Calculated properties

Q: What does r2SCAN+rVV10 give for C₇H₇MnN₇O (Cc)?
A: The mean Bader basin volume (Mn) is 10.0 Å³, the mean Bader basin volume (C) is 9.9 Å³, the mean Bader basin volume (O) is 16.8 Å³, the mean Bader basin volume (N) is 14.3 Å³ and the mean Bader basin volume (H) is 5.8 Å³.

Task: estimate the DFT-r2SCAN result for Gd₂Re₃Si₅ (P4/mnc).
Answer: states at the Fermi level per eV per atom of its element (Gd 5d) 0.37, states at the Fermi level per eV per atom of its element (Gd 4f) 0.035, states at the Fermi level per eV per atom of its element (Re 5d) 0.65 and states at the Fermi level per eV per atom of its element (Si 3p) 0.13

Q: What does DFT-HSE06 give for ZnInP (R-3m)?
A: The calculated band gap is 0.0 eV.

Q: What does DFT-r2SCAN give for RhPdAl₂ (P4/mmm)?
A: The reflectance (450 nm) is 31 %, the reflectance (550 nm) is 47 %, the reflectance (633 nm) is 55 % and the reflectance (650 nm) is 57 %.